We ran HSE06 on the (Nb_Hf + Si_Hf) complex in monoclinic hafnium oxide (M_tot = 0 μ_B at q = +1, M_tot = 1 μ_B at q = 0) and found that its trap level Et − Ev (1+/0) is 4.07 eV and its donor ionization energy (1+/0) is 1.65 eV.

We ran DD-RSH-CAM on the point defect Cu_Zn in ordered ZnSe0.25S0.75 in P-43m, cubic (chemically ordered alloy) (remark: less sure for a partly filled d or f shell; this method missed its lab check) and found that its acceptor ionization energy (0/1−) is 2.11 eV and its trap depth Ec − Et (0/1−) is 1.60 eV.

When the (Ge_C + H_i) complex in cubic diamond (carbon) (M_tot = 0 μ_B at q = +1, M_tot = 1 μ_B at q = 0) is calculated with HISS (remark: it has rearranged away from the named sites; the pair isn't bound at some charges; this method missed its lab check), the trap level Et − Ev (1+/0) is 1.68 eV and the donor ionization energy (1+/0) is 4.34 eV.

We ran HSE06 on r2SCAN geometries on interstitial Ni in amorphous AlN (mean of per-cell minimum-energy sites) (remark: not checked against measurements; a learned potential made the glass; charge or spin leaves the guest in some cells; inside a band) and found that its trap level Et − Ev (3+/2+) is -0.09 eV.

When a single Au atom inserted into an amorphous SiN:H network with 20 at.% H (mean of per-cell minimum-energy sites) is calculated with r2SCAN+rVV10 on r2SCAN geometries (remark: not checked against measurements; the glass is a bond-switching model; the guest binds to a flaw of the glass in some cells), the trap level Et − Ev (1+/1−) is 2.02 eV.

When an extra Tl atom in amorphous Al2O3 (mean over cells' lowest sites) is calculated with r2SCAN+rVV10 on r2SCAN geometries (remark: not checked against measurements; a learned potential made the glass; charge or spin leaves the guest in some cells), the trap level Et − Ev (1+/0) is 3.98 eV.

We ran HSE06 on the (C_Si + V_N) complex in β-silicon nitride in P63/m, hexagonal (N site, CN = 3 (Si), d_avg = 1.73 Å, M = 1 μB (q = 0), 0 μB (q = -1), metastable at q = -1) and found that its acceptor ionization energy (0/1−) is 4.02 eV and its trap depth Ec − Et (0/1−) is 1.74 eV.

When the (Zn_Si + Zn_Si) complex in Si (silicon) (M_tot = 1 μ_B at q = -1, M_tot = 0 μ_B at q = -2) is calculated with HSE06, the trap level Et − Ev (1−/2−) is 0.57 eV and the trap depth Ec − Et (1−/2−) is 0.57 eV.

We ran HSE06 on the (C_O + H_i) complex in beta-gallium oxide (O site with Ga coordination number 3 and average bond distance 1.91 Å, supercell moment 1 μB for charge 0, 0 μB for charge -1) (remark: one charge is never the lowest (negative U)) and found that its acceptor ionization energy (0/1−) is 2.45 eV and its trap depth Ec − Et (0/1−) is 1.76 eV.

We ran r2SCAN+rVV10 on Ca_W in free-standing monolayer 2H-WSe2 (remark: such values missed their lab check) and found that its trap level Et − Ev (1+/0) is -0.09 eV, its donor ionization energy (1+/0) is 1.79 eV, its (+1/0) charge transition level relative to the vacuum level is -5.44 eV, its acceptor ionization energy (0/1−) is 0.76 eV, its trap depth Ec − Et (0/1−) is 0.94 eV and its (0/-1) charge transition level relative to the vacuum level is -4.58 eV.

We ran HSE06 on the point defect Sc_Al in alpha-alumina in R-3c, rhombohedral (M_tot = 0 μ_B at q = 0, M_tot = 1 μ_B at q = -1) and found that its acceptor ionization energy (0/1−) is 7.65 eV and its trap depth Ec − Et (0/1−) is 0.46 eV.

When La on Zr's site next to Sr on Hf's site in HfZrO4 in Pc (an ordered alloy, in its lowest form at each charge) is calculated with DD-r2SCAN (remark: the pair may not be bound; its two charges lie on unlike sites or axes; not checked against measurements), the trap level Et − Ev (1−/3−) is 1.75 eV, the pressure coefficient of the (-1/-3) transition level relative to the valence band maximum is 5 meV/GPa and the pressure coefficient of the (-1/-3) transition level relative to the conduction band, as depth below the CBM is 8 meV/GPa.

We ran HSE06 on the point defect Au_Si in zinc-blende Si0.5Ge0.5 in F-43m, cubic (ordered alloy, total magnetic moment 2 μB for q = +1 and 1 μB for q = 0) (remark: the spin is unsure) and found that its trap level Et − Ev (1+/0) is 0.17 eV and its donor ionization energy (1+/0) is 0.92 eV.

We ran r2SCAN on the point defect Pd_Sn in cassiterite (tin dioxide) (energetically preferred configuration in each charge state) (remark: one charge would lose its carrier to a band; not checked against measurements) and found that its acceptor ionization energy (0/1−) is 2.16 eV, its pressure coefficient of the (0/-1) transition level relative to the valence band maximum is 29 meV/GPa and its pressure coefficient of the (0/-1) transition level relative to the conduction band, as depth below the CBM is 25 meV/GPa.

When the (Zn_Ga + V_Ga) complex in GaN (gallium nitride) (total spin moment of 0 μB in the 0 charge state and 1 μB in the -1 charge state, with a metastable structure in the -1 charge state) is calculated with r2SCAN (remark: the same atoms are lower as another defect; this method missed its lab check), the acceptor ionization energy (0/1−) is 1.42 eV and the trap depth Ec − Et (0/1−) is 0.94 eV.

When the point defect As_Se in ordered Mg0.5Zn0.5Se in P-4m2, tetragonal (chemically ordered alloy) is calculated with G0W0@r2SCAN + r2SCAN+rVV10 relaxation energies (remark: the host's gap may be too narrow; not converged with the cell's size; not checked against measurements), the acceptor ionization energy (0/1−) is 1.55 eV.

We ran HSE06 on the point defect Co_Al in ordered AlSb0.75As0.25 in P-43m, cubic (chemically ordered alloy) (remark: not converged with the cell's size; spin-orbit coupling matters here, and is left out; less sure for a partly filled d or f shell; this method missed its lab check) and found that its acceptor ionization energy (0/1−) is 0.09 eV and its trap depth Ec − Et (0/1−) is 1.34 eV.

When an extra Ag atom in amorphous Ga2O3 (mean over cells' lowest sites) is calculated with HSE06 on r2SCAN geometries (remark: not checked against measurements; a learned potential made the glass), the trap level Et − Ev (2+/1+) is 0.93 eV.

We ran r2SCAN on the point defect H_i in zinc-blende boron arsenide (M_tot = 0 μ_B at q = +1, M_tot = 1 μ_B at q = 0) (remark: this method missed its lab check) and found that its trap level Et − Ev (1+/0) is 0.34 eV and its donor ionization energy (1+/0) is 1.04 eV.

When germanium adatom on free-standing monolayer hexagonal BN is calculated with rev-vdW-DF2 (remark: such values missed their lab check), the trap level Et − Ev (2+/1+) is -1.87 eV, the (+2/+1) charge transition level relative to the vacuum level is -7.85 eV, the trap level Et − Ev (1+/0) is 0.58 eV, the (+1/0) charge transition level relative to the vacuum level is -5.39 eV, the acceptor ionization energy (0/1−) is 4.18 eV and the (0/-1) charge transition level relative to the vacuum level is -1.80 eV.

We ran G0W0@r2SCAN + r2SCAN relaxation energies on the point defect Ir_Sn in ordered inverse spinel zinc orthostannate in P4122, tetragonal (remark: spin-orbit coupling matters here, and is left out; less sure for a partly filled d or f shell; the host's gap may be too narrow; not converged with the cell's size; not checked against measurements) and found that its acceptor ionization energy (0/1−) is 3.36 eV.

We ran HSE06 on the (As_Si + Be_Si) complex in 4H-silicon carbide in P63mc, hexagonal (energetically preferred configuration in each charge state) (remark: its two charges lie on unlike sites or axes; not checked against measurements) and found that its acceptor ionization energy (0/1−) is 0.78 eV, its pressure coefficient of the (0/-1) transition level relative to the valence band maximum is -4 meV/GPa and its pressure coefficient of the (0/-1) transition level relative to the conduction band, as depth below the CBM is 6 meV/GPa.

When the point defect Cd_Ge in Ge (germanium) (energetically preferred configuration in each charge state) is calculated with DD-r2SCAN, the trap level Et − Ev (1−/2−) is 0.24 eV, the pressure coefficient of the (-1/-2) transition level relative to the valence band maximum is 9 meV/GPa and the pressure coefficient of the (-1/-2) transition level relative to the conduction band, as depth below the CBM is 39 meV/GPa. As measured, Ge (Fd-3m) has a defect level above the valence band of 0.06 eV (for Cd, double acceptor, first ionization level).

When vanadium (V, which isn't a vacancy) on Al's site in InAlP2 in P-4m2 is calculated with r2SCAN with HSE06 band edges (remark: less sure for a partly filled d or f shell; this method missed its lab check), the trap level Et − Ev (1+/0) is 0.29 eV, the donor ionization energy (1+/0) is 1.97 eV, the acceptor ionization energy (0/1−) is 1.71 eV and the trap depth Ec − Et (0/1−) is 0.55 eV.

When the point defect Zr_Si in Si2CN4 (silicon carbodiimide nitride) in Aea2, orthorhombic is calculated with r2SCAN with HSE06 band edges (remark: less sure for a partly filled d or f shell; may be too deep; the carriers may be the host's own; a charge may not be stable; the host's gap may be too narrow), the trap level Et − Ev (0/2−) is 4.60 eV and the trap depth Ec − Et (0/2−) is 1.17 eV.

We ran HSE06 on the point defect Si_La in hexagonal lanthanum oxide in P-3m1, trigonal (total spin moment of 1 μB in the 0 charge state and 0 μB in the -1 charge state, with a metastable structure in the -1 charge state) (remark: one charge is never the lowest (negative U); depends on the cell's size) and found that its acceptor ionization energy (0/1−) is 4.85 eV and its trap depth Ec − Et (0/1−) is 0.38 eV.

We ran G0W0@r2SCAN + r2SCAN relaxation energies on the point defect Ag_Al in rhombohedral lanthanum aluminate (remark: less sure for a partly filled d or f shell; r2SCAN misplaces the host's 4f levels; the host's gap may be too narrow; not converged with the cell's size; not checked against measurements) and found that its trap level Et − Ev (2+/1+) is 1.17 eV and its trap level Et − Ev (1−/2−) is 3.17 eV.

When an extra Ti atom in amorphous HfSiO4 (mean over cells' lowest sites) is calculated with r2SCAN+rVV10 on r2SCAN geometries (remark: not checked against measurements; a learned potential made the glass), the trap level Et − Ev (4+/3+) is 1.88 eV, the trap level Et − Ev (3+/2+) is 2.57 eV and the trap level Et − Ev (2+/0) is 3.54 eV.

When O on Te's site in rhombohedral Bi2Te3 in R-3m (on the 6c site with 3 Bi + 2 Te neighbours at a mean 3.36 Å) is calculated with HSE06 (remark: spin-orbit coupling matters here, and is left out; a charge may not be stable; this method missed its lab check), the trap level Et − Ev (2+/0) is 0.00 eV and the trap depth Ec − Et (2+/0) is 0.86 eV.

When the (V_Si + H_i) complex in alpha-quartz silica (energetically preferred configuration in each charge state) is calculated with HSE06 (remark: not checked against measurements), the trap level Et − Ev (1+/0) is 2.40 eV.

When K on As's site in α-As2Te3 in C2/m (on the 4i site with 3 Te neighbours at a mean 2.67 Å) is calculated with DD-RSH-CAM (remark: a lower state may be missing; not converged with the cell's size; spin-orbit coupling matters here, and is left out; this method missed its lab check), the trap level Et − Ev (0/2−) is 0.18 eV and the trap depth Ec − Et (0/2−) is 0.43 eV.

We ran HSE06 on the point defect Ce_Al in ordered Ga0.125Al0.875N in Cm, monoclinic (ordered-alloy cell, site 4b, N coordination number 4, mean interatomic distance to these N atoms 1.89 Å) (remark: less sure for a partly filled d or f shell; the host's gap may be too narrow; not checked against measurements) and found that its trap level Et − Ev (1+/0) is 2.56 eV and its donor ionization energy (1+/0) is 2.67 eV.